{"formula": "Ac2VAlO6", "sg": "Fm-3m", "xc": "r²SCAN", "largest spin moment on one atom [μB]": 1.621}
{"formula": "α-copper(II) pyrovanadate", "case": "(010) face, 15.2 Å film", "xc": "HISS", "remark": "not the ground state", "largest spin moment on one atom [μB]": 0.803}
{"formula": "Ba2NiF6", "case": "(0001)-oriented film, about 9 Å thick (on the ordered crystal's own axes)", "xc": "PBEsol", "largest spin moment on one atom [μB]": 1.664}
{"formula": "wurtzite manganese(II) telluride", "sg": "P6_3mc, hexagonal", "case": "(11-20) face, 6.6 Å film", "xc": "HSE06", "remark": "not the ground state", "largest spin moment on one atom [μB]": 4.547}
{"formula": "Na2TlFeO4", "sg": "P2/m, monoclinic", "xc": "MVS", "largest spin moment on one atom [μB]": 4.134}
{"formula": "Y2CoNiO6", "sg": "R-3, rhombohedral", "xc": "AK13", "largest spin moment on one atom [μB]": 1.415}
{"formula": "K3NiO2", "sg": "P42/mnm", "xc": "HSE06", "largest spin moment on one atom [μB]": 0.935}
{"formula": "Ba3Fe2InO9", "sg": "P-3m1", "case": "Zn substituting for Fe, 1 in 4", "xc": "r²SCAN", "largest spin moment on one atom [μB]": 2.791}